DFT results

hybrid DFT (HSE06) gives a thin (100)-oriented layer of PdZrSb$_{2}$ (thickness ≈ 8 Å, indices referred to the ordered cell, As substituted for the outermost Sb) (remark: doubtful) a DOS within ~0.2 eV of E$_{F}$ of 0.459 states/eV per atom.

DFT (r2SCAN) predicts that LaAg2Si2 (space group I4/mmm) has a calculated bandgap of 0.00 eV.

DFT (PBEsol) gives a copper dopant on a palladium site (4-fold site) in Pd$_{2}$Si (space group P31m, trigonal) (1/18 substitution) a DOS within ~0.4 eV of E$_{F}$ of 0.183 states/eV per atom.

DFT (r2SCAN) predicts that the La$_{2}$AsTe (110) surface (space group P4/mmm, tetragonal) (thickness t = 15.6 Å) has a γ$_{surf}$ of 0.49 J/m^2.

MACE-MPA-0 (machine-learned potential) predicts that KNaGdTaO$_{5}$ (space group P4/nmm, tetragonal) has an average volume per atom of 15.4 Å^3/atom.

DFT (LDA) predicts that a neutral aluminum vacancy (next to 4 P) in In$_{5}$Al$_{2}$N$_{2}$P$_{5}$ (space group Imm2, orthorhombic) (28-atom cell, chemical potentials of the pure elements) (remark: doubtful: it includes the strain energy of another functional's geometry) has a formation enthalpy of 4.53 eV.

Stillinger-Weber (force field) gives CdHg2ZnS4 (space group P3m1) a lowest optical-branch frequency at the BZ center (negative for an imaginary mode) of 43.99 1/cm.

optB86b-vdW gives a neutral Zn vacancy (site 4 of 6) in MgZn6S7 (space group R3m) (42-atom cell) (remark: doubtful: the moment doesn't fit the electron count, so bands are partly filled on this k-mesh) a total spin magnetic moment of the cell of 0.875 μ_B and a maximum atom-resolved spin moment of 0.139 μ_B.

DFT (PBEsol) gives the CaZnAsH (11$\bar{2}$0) surface (space group R$\bar{3}$m, rhombohedral) (thickness t = 4.1 Å) an EA of 2.75 eV.

PBEsol+DMFT predicts that MnSb$_{4}$Se$_{7}$ (space group C2/m, monoclinic) (remark: not the ground state) has a largest long-lived d-shell local moment in the paramagnetic state of 4.761 μ_B and a largest equal-time local magnetic moment of any d shell of 4.788 μ_B.

PET-OMat-S (machine-learned potential) gives the RuPdGa$_{2}$ (110) surface (space group Fm$\bar{3}$m, cubic) (thickness t = 8.5 Å) a γ$_{surf}$ of 1.01 J/m^2.

r2SCAN+SOC gives a niobium dopant on a zirconium site in ZrTiZnGa (space group I$\bar{4}$m2, tetragonal) (1/8 substitution) (remark: doubtful: it includes the strain energy of another functional's geometry) a substitution energy E$_{sub}$ of 0.34 eV.

hybrid DFT (HSE06) predicts that a thin (101)-oriented layer of Fe$_{3}$Pt$_{2}$Pd (t$_{film}$ ≈ 10 Å, surface ∥ parent {301}_tet, Co replacing the outermost Pt) has a DOS within ~0.2 eV of E$_{F}$ of 0.362 states/eV per atom, a spin polarization ratio near the Fermi energy of -33.64 % and a maximum atom-resolved spin moment of 3.466 μ_B.

MVS gives the ZrB$_{12}$ (001) surface (space group Fm$\bar{3}$m, cubic) (thickness t = 11.0 Å) a workfunction of 5.38 eV.

PBEsol+D3(BJ) gives B$_{2}$NP (space group Pmc2$_{1}$, orthorhombic) a hole effective mass m$_{h}$* harmonically averaged over directions of 0.268 m₀.

DFT (LDA) gives Te substituting for S (site 6 of 7) in TiMo3S7Se (space group Pm) (1 in 28) (remark: doubtful: it includes the strain energy of another functional's geometry) a substitution energy E$_{sub}$ of 1.52 eV.